Computed values

O substituting for N (next to 3 Al and 1 Sc) in ScGaAlN3 (space group P63mc) (1 in 18) was studied in HSE06 (remark: doubtful), where its net spin moment of the cell equals 0.500 μB and its largest spin moment on one atom equals 0.080 μB.

Within r2SCAN+rVV10, I substituting for Se (site 3 of 4) in MgZn7S4Se4 (space group P3m1) (25% I) is found to have a net spin moment of the cell of 0.959 μB and a largest spin moment on one atom of 0.242 μB.

The point defect Lu_{Zr} in ZrS3 (space group P21/m) (1 out of 8) was studied in rVV10 (remark: doubtful: the moment doesn't fit the electron count, so bands are partly filled on this k-mesh), where its net spin moment of the cell equals 0.726 μB and its largest spin moment on one atom equals 0.065 μB.

A neutral Se vacancy in Hf2ZrS4Se2 (space group P-3m1) (36-atom cell) was studied in r2SCAN+D3(BJ) (remark: doubtful: the moment doesn't fit the electron count, so bands are partly filled on this k-mesh), where its net spin moment of the cell equals 1.78 μB and its largest spin moment on one atom equals 0.258 μB.

The point defect Bi_{Si} in SiSSe (space group C2/m) (1 out of 12) was studied in rVV10 (remark: doubtful: the moment doesn't fit the electron count, so bands are partly filled on this k-mesh), where its net spin moment of the cell equals 0.785 μB and its largest spin moment on one atom equals 0.145 μB.

Within r2SCAN, Sc substituting for Co in TlCoF6 (space group R-3) (1 in 4) is found to have a net spin moment of the cell of 12 μB and a largest spin moment on one atom of 3.191 μB.

The point defect Sr_{La} (site 2 of 3) in La2O3 (space group R-3) (1 out of 12) was studied in PBEsol, where its net spin moment of the cell equals 0.991 μB and its largest spin moment on one atom equals 0.079 μB.

Within PBEsol, the point defect Pb_{In} in a sheet of InSbSe3 (25% Pb substitution) (remark: doubtful: the moment doesn't fit the electron count, so bands are partly filled on this k-mesh) is found to have a net spin moment of the cell of 0.778 μB and a largest spin moment on one atom of 0.087 μB.

Within r2SCAN+rVV10, the point defect Os_{Fe} in FeCo4Ga3 (space group P4/mmm) (1 out of 4) (remark: doubtful) is found to have a net spin moment of the cell of 24.64 μB.

Within r2SCAN+rVV10, a neutral Pb-on-S antisite in Cs2Pb2STe2 (space group C2/m) (28-atom cell) (remark: doubtful: it relaxed to a cell whose proportions differ from the given one's by over 8%) is found to have a net spin moment of the cell of 2 μB and a largest spin moment on one atom of 0.659 μB.

Within r2SCAN+D3(BJ)-ATM, As substituting for O in delafossite CuAlO2 (space group R-3m) (1 in 14) is found to have a net spin moment of the cell of 1 μB and a largest spin moment on one atom of 0.209 μB.

Within HSE06, the neutral point defect Se_{Au} in Au3TaSe4 (space group P-43m) (periodic cell with 32 atoms) is found to have a net spin moment of the cell of 1 μB and a largest spin moment on one atom of 0.353 μB.

The point defect Mn_{Cu} in IrCuAl6 (space group P4/mmm) (1 out of 4) was studied in HSE12 (remark: doubtful), where its net spin moment of the cell equals 3.804 μB.

Within r2SCAN, the point defect Y_{Ag} in chalcopyrite AgAlS2 (space group I-42d) (1 out of 10) (remark: doubtful: the moment doesn't fit the electron count, so bands are partly filled on this k-mesh) is found to have a net spin moment of the cell of 1.431 μB and a largest spin moment on one atom of 0.442 μB.

The neutral point defect V_{Te} (next to 4 Te) in In2Te5 (space group C2/m) (periodic cell with 35 atoms) was studied in r2SCAN+D3(BJ), where its net spin moment of the cell equals 2 μB and its largest spin moment on one atom equals 0.296 μB.

Within SOGGA, As substituting for S in MgCd3S2Se2 (space group Fmm2) (1 in 8) is found to have a net spin moment of the cell of 0.999 μB and a largest spin moment on one atom of 0.250 μB.